First-principles data

1. InP (indium(III) phosphide) in F-43m, [111] tensile test at a constant confining pressure of 4 GPa, other stresses relaxed, stress and strain measured from the hydrostatically compressed state: DFT (r2SCAN) H(ε = 1%) − H(ε = 0) in tension 0.9 meV atom⁻¹, H(ε = 2.5%) − H(ε = 0) in tension 5.7 meV atom⁻¹, H(ε = 5%) − H(ε = 0) in tension 22.5 meV atom⁻¹, H(ε = 7.5%) − H(ε = 0) in tension 50.2 meV atom⁻¹, H(ε = 10%) − H(ε = 0) in tension 88.0 meV atom⁻¹, H(ε = 12.5%) − H(ε = 0) in tension 134.7 meV atom⁻¹
2. clean (0001) facet of α-phase Al2O3, ordered monolayer of the carboxylic acid C9H18O2 (R-COOH → RCOO* + H*, R = octyl, H* on a surface anion), molecules packed at 3.41 per nm², 2 to a cell: optB88-vdW on rev-vdW-DF2 geometries (remark: this kind of calculation missed its lab check; such changes were mostly too negative) ΔWF upon coating (vacuum-level offset, band bending not included) -0.78 eV